Simulation summary

r2SCAN predicts that SrBi2Al2O7 in C2/m has a ρ_calc of 7.68 g/cc, an energy relative to competing phases of 52 meV atom⁻¹ and a cohesive energy of 5.22 eV/atom.
r2SCAN predicts that Cs2SrTa2O7 in R-3m has a ρ_calc of 4.61 g/cc, an energy relative to competing phases of 123 meV atom⁻¹ and a cohesive energy of 6.08 eV/atom.
r2SCAN predicts that HgZnGeS4 in I-4 has a ρ_calc of 4.90 g/cc and an energy relative to competing phases of 26 meV atom⁻¹.
r2SCAN+rVV10 predicts that CsRb2BiO4 in Pmn2_1 has a ρ_calc of 5.11 g/cc, an energy relative to competing phases of 38 meV atom⁻¹ and a cohesive energy of 3.47 eV/atom.
PBEsol gives BaMo2N4 in P6322 a ρ_calc of 5.24 g/cc and a density of states at the Fermi level of 0.27 per eV per atom.
r2SCAN predicts that Mg3ZnTe4 in I-42m has a ρ_calc of 4.15 g/cc, an energy relative to competing phases of 12 meV atom⁻¹ and a cohesive energy of 2.89 eV/atom.
r2SCAN predicts that Ni3CdInS2 in R-3m has a ρ_calc of 6.88 g/cc, an energy relative to competing phases of 18 meV atom⁻¹, a cohesive energy of 3.79 eV/atom and a density of states at the Fermi level of 0.40 per eV per atom.
r2SCAN+rVV10 gives Zn2PoO3F2 in P-1 a ρ_calc of 6.63 g/cc and a cohesive energy of 3.80 eV/atom.
r2SCAN+rVV10 predicts that ordered Ta0.5Nb2.5Te2 in P4/mmm has a ρ_calc of 8.52 g/cc, an energy relative to competing phases of 15 meV atom⁻¹, a cohesive energy of 5.63 eV/atom and a density of states at the Fermi level of 0.49 per eV per atom.
r2SCAN+rVV10 predicts that BeAl2Po4 in I-4 has a ρ_calc of 6.78 g/cc, an energy relative to competing phases of -6 meV atom⁻¹ and a cohesive energy of 3.26 eV/atom.
r2SCAN gives SrCa2Hg in Cmcm a ρ_calc of 4.02 g/cc, a cohesive energy of 1.93 eV/atom and a density of states at the Fermi level of 1.08 per eV per atom.
r2SCAN+rVV10 gives RbLaCd3Se5 in P3m1 a ρ_calc of 5.21 g/cc, an energy relative to competing phases of 18 meV atom⁻¹ and a cohesive energy of 3.51 eV/atom.
r2SCAN+D4 predicts that PoO2 in Fm-3m has a ρ_calc of 9.95 g/cc. As measured, PoO2 (Fm-3m) has a density of 8.9 g/cm³.
r2SCAN predicts that Y3Sc6Tl2PbC3 in P-3m1 has a ρ_calc of 6.45 g/cc, an energy relative to competing phases of 28 meV atom⁻¹ and a density of states at the Fermi level of 0.32 per eV per atom.
rev-vdW-DF2 gives ZrCl3 in P6_3/mcm a ρ_calc of 3.11 g/cc, an energy relative to competing phases of 11 meV atom⁻¹ and a density of states at the Fermi level of 0.36 per eV per atom. When ZrCl3 (hexagonal) is measured, the density is 3 g/cm³.
PBEsol predicts that Ti2TaMo4 in R-3m has a ρ_calc of 10.02 g/cc and a density of states at the Fermi level of 1.01 per eV per atom.
r2SCAN+rVV10 gives ZnWN2 in P6_3/mmc a ρ_calc of 11.79 g/cc and a cohesive energy of 5.40 eV/atom.
r2SCAN+rVV10 gives KCaH3 in Pm-3m a ρ_calc of 1.57 g/cc and a cohesive energy of 2.53 eV/atom.
r2SCAN gives TlAlTiO4 in Imm2 a ρ_calc of 4.78 g/cc, an energy relative to competing phases of 48 meV atom⁻¹ and a cohesive energy of 5.84 eV/atom.
r2SCAN gives Er4Mg3Mo in I4/mmm a ρ_calc of 6.99 g/cc and a density of states at the Fermi level of 0.951 per eV per atom.
r2SCAN+rVV10 predicts that RbNa2PO4 in I-42m has a ρ_calc of 3.29 g/cc, an energy relative to competing phases of 3 meV atom⁻¹ and a cohesive energy of 4.66 eV/atom.
r2SCAN+rVV10 predicts that AgScSe2 in R-3m has a ρ_calc of 5.95 g/cc, an energy relative to competing phases of 38 meV atom⁻¹ and a cohesive energy of 4.44 eV/atom. In experiments on AgScSe2 (orthorhombic, AgErSe2 type, P212121), the density is 5.33 g/cm³ (X-ray density).
r2SCAN+rVV10 predicts that chalcopyrite LiGaTe2 in I-42d has a ρ_calc of 4.67 g/cc, an energy relative to competing phases of -20 meV atom⁻¹ and a cohesive energy of 3.13 eV/atom.
r2SCAN gives Tl4Sn3O8 in P-3m1 a ρ_calc of 6.87 g/cc, an energy relative to competing phases of 19 meV atom⁻¹ and a cohesive energy of 4.11 eV/atom.